DFT results

a-InGaZnO4, O atom (neighbours Ga at 1.86 Å (which has 4 O), Ga at 1.88 Å (4 O), In at 2.20 Å (5 O); 2.41 Å from the defect) at an O vacancy (charge +2; the missing O was bonded to 2 Ga and 1 Zn; nearest metals Ga at 1.6 Å, Zn at 1.9 Å, Zn at 2.5 Å, Ga at 2.8 Å and Zn at 3.1 Å) by r2SCAN meta-GGA (remark: such values missed their lab check; a learned potential made the glass; includes a lasting rearrangement of the glass) -> ¹⁷O quadrupolar coupling constant C_Q 6.05 MHz, quadrupolar asymmetry parameter ηQ 0.27